| crystal | case | functional | remark | desorption energy of the etch product [eV] |
|---|---|---|---|---|
| fluorinated α-Al2O3 (0001) surface with an F coverage of 10.2 nm⁻² | reaction Al(hfac)3* → Al vacancy + Al(hfac)3(g) at a top Al atom (originally bonded to 3 F and 3 O), in a rebuilt form of the surface, 1.37 nm² cell | HSE06-D3(BJ)//r²SCAN+rVV10 | not checked against measurements; a state may be metastable; crowded by its periodic images; the starting site has a lower form; the surface has many rebuilt forms, and lower ones may exist | 3.26 |
| amorphous HfO2 with 6.7 F per nm² | reaction Hf(CH3)3* + F* → Hf vacancy + HfF(CH3)3(g) at a top Hf atom (originally bonded to 5 F and 1 O), 1.19 nm² cell | ωB97M-V//r²SCAN+rVV10 | not checked against measurements; one patch of a glass that a learned potential made; the surface is metastable, as it has a lower form | 3.86 |
| sixfold-coordinated site on ScF3(100) | reaction Sc(CH3)* + 2 F* → Sc vacancy + ScF2(CH3)(g) at a top Sc atom (originally bonded to 6 F), 1.62 nm² cell | HSE06-D3(BJ)//r²SCAN+rVV10 | not checked against measurements; includes a rearrangement of the surface; the vacancy's form may be peculiar to r2SCAN+rVV10 | 5.06 |
| (10-14) NiCl2 | reaction Ni(NMe2)* + Cl* → Ni vacancy + NiCl(NMe2)(g) at a top Ni atom (originally bonded to 5 Cl), 1.44 nm² cell | HSE06-D3(BJ)//r²SCAN+rVV10 | not checked against measurements | 3.34 |